DFT results

| Crystal | Space group | Case | Method | Remark | Result |
|---|---|---|---|---|---|
| vanadium(III) bromide | C2/m | ferromagnetic | rVV10 | - | electronic DOS in a window of about ±0.4 eV centered on the Fermi energy 0.820 states/eV per atom; degree of spin polarisation around EF 100 %; highest spin moment of any atom 1.913 μ_B |
| FeIr₃ | Cmcm | - | SCAN+rVV10 | - | electronic DOS in a window of about ±0.4 eV centered on the Fermi energy 0.875 states/eV per atom; highest spin moment of any atom 3.051 μ_B |
| BaTiRuO6 | P-31m | - | r2SCAN+rVV10 | - | electronic DOS in a window of about ±0.4 eV centered on the Fermi energy 0.770 states/eV per atom |
| Au₉AgIn₂ | I4/mmm | I4/mmm-type order, 67% pairs of dissimilar atoms | vdW-DF2 | - | electronic DOS in a window of about ±0.4 eV centered on the Fermi energy 0.325 states/eV per atom |
| Ba₄Zn₆TlInSn₈ | I-42m | - | r2SCAN+SOC | doubtful | electronic DOS in a window of about ±0.4 eV centered on the Fermi energy 0.224 states/eV per atom |
| Ba₂CoCuN₂ | Pmmm | - | AM05 | - | electronic DOS in a window of about ±0.4 eV centered on the Fermi energy 0.687 states/eV per atom; highest spin moment of any atom 0.887 μ_B |
| La₂FeSn | Pnma | - | DFT (PBEsol) | - | electronic DOS in a window of about ±0.4 eV centered on the Fermi energy 1.116 states/eV per atom |
| germanium diphosphide | Pa-3 | - | TASK | - | electronic DOS in a window of about ±0.4 eV centered on the Fermi energy 0.187 states/eV per atom |
| Mn₂Rh₅Cu | I4/mmm | P = 4 GPa | r2SCAN meta-GGA | not the ground state | electronic DOS in a window of about ±0.4 eV centered on the Fermi energy 1.045 states/eV per atom; degree of spin polarisation around EF -4.77 %; highest spin moment of any atom 3.600 μ_B |
| Hf₆MnAsP | P-6 | ferromagnetic | optPBE-vdW | - | electronic DOS in a window of about ±0.4 eV centered on the Fermi energy 0.809 states/eV per atom; degree of spin polarisation around EF 0.08 % |
| ordered NbS₀.₅Se₀.₅Te | P3m1 | +1% (0001) biaxial strain, out-of-plane dimension fixed | HISS+SOC | - | electronic DOS in a window of about ±0.4 eV centered on the Fermi energy 0.464 states/eV per atom |
| TaMo₃S₈ | Imm2 | at the lattice parameters of TaMo₃Se₈ | r2SCAN+rVV10 | - | electronic DOS in a window of about ±0.4 eV centered on the Fermi energy 0.242 states/eV per atom |
| C₆H₈P₈S₈ | C2/m | P = 3 GPa | rVV10 | - | electronic DOS in a window of about ±0.4 eV centered on the Fermi energy 0.185 states/eV per atom |
| Zr₂Ti₂Ru₃N₇ | R3m | - | optPBE-vdW | - | electronic DOS in a window of about ±0.4 eV centered on the Fermi energy 0.355 states/eV per atom |
| Pd2Au8InSn | P-1 | - | DFT (PBEsol) | - | electronic DOS in a window of about ±0.4 eV centered on the Fermi energy 0.320 states/eV per atom |
| CoPd₃In₂ | Cm | - | HSE06 hybrid DFT | - | electronic DOS in a window of about ±0.4 eV centered on the Fermi energy 0.297 states/eV per atom; degree of spin polarisation around EF -2.59 %; highest spin moment of any atom 1.971 μ_B |
| MnCr₆Al₆ | Immm | at the lattice parameters of MnCr₆Ga₆ | DFT (PBEsol) | - | electronic DOS in a window of about ±0.4 eV centered on the Fermi energy 0.825 states/eV per atom; highest spin moment of any atom 3.279 μ_B |
| Zr₈Co₃Cu | C222 | +1% (010) biaxial strain, out-of-plane dimension fixed | r2SCAN meta-GGA | - | electronic DOS in a window of about ±0.4 eV centered on the Fermi energy 1.158 states/eV per atom; strain energy 2.690 meV per atom; average of the two in-plane principal stresses (tension taken as positive) 2.245 GPa |
| UVC2 | Pnma | - | HSE06 hybrid DFT | - | electronic DOS in a window of about ±0.4 eV centered on the Fermi energy 0.537 states/eV per atom |
| Pt₁₀CdIn | Cmmm | - | r2SCAN-L | - | electronic DOS in a window of about ±0.4 eV centered on the Fermi energy 0.858 states/eV per atom |
| Nb₁₀Sn₇ | P-31m | - | rev-vdW-DF2 | - | electronic DOS in a window of about ±0.4 eV centered on the Fermi energy 0.672 states/eV per atom |
| Fe₃Pt₁₂Cu | P4/mmm | - | PBEsol+SOC | not the ground state | electronic DOS in a window of about ±0.4 eV centered on the Fermi energy 1.017 states/eV per atom; highest spin moment of any atom 3.204 μ_B; max. abs. orbital moment on a single atom 0.083 μ_B |
| HfZr2TaSe8 | P2/m | - | r2SCAN+rVV10 | - | electronic DOS in a window of about ±0.4 eV centered on the Fermi energy 0.281 states/eV per atom |
| CoNi₇Si₂Ge₂ | Pm | - | r2SCAN meta-GGA | - | electronic DOS in a window of about ±0.4 eV centered on the Fermi energy 0.438 states/eV per atom |